Simulation summary

4H-SiC, Sc–Ti complex (Sc(Si)–Ti(Si)), 4H polytype, charge 0, spin 1/2, on the quasi-cubic site of Si and the quasi-cubic site of Si, about C1 symmetry, nucleus: Ti with 4 C at 1.93 to 2.02 Å, part of the defect, 5.13 Å from the atom with the most spin
functional: DD-PBE0 on HSE06 geometries
∫(ρ↑ − ρ↓) dV over the atom's Voronoi cell: -0.003 electrons

monoclinic HfO2 in #14, Zr–Cu complex (Zr(Hf)–Cu(i)), charge +2, spin 1/2, about C1 symmetry, nucleus: Cu with 4 O at 1.90 to 1.91 Å and 2 Hf at 2.55 Å, part of the defect and with the most spin
functional: r²SCAN on HSE06 geometries
∫(ρ↑ − ρ↓) dV over the atom's Voronoi cell: 0.568 electrons

baddeleyite (ZrO2), Y–H complex (Y(Zr)–H(i)), charge -1, spin 1/2, about C1 symmetry, nucleus: Zr with 7 O at 2.03 to 2.29 Å, 3.32 Å from the atom with the most spin
functional: PBEsol on HSE06 geometries
remark: this charge is never the stable one
∫(ρ↑ − ρ↓) dV over the atom's Voronoi cell: 0.052 electrons

diamond cubic Si in Fd-3m, Au on Si's site next to interstitial Li, charge +1, spin 3/2, about C3v symmetry, nucleus: Au with 4 Si at 2.42 to 2.47 Å and 1 Li at 2.47 Å, part of the defect and with the most spin
functional: PBEsol on HSE06 geometries
remark: the ground state is unsure
∫(ρ↑ − ρ↓) dV over the atom's Voronoi cell: 0.369 electrons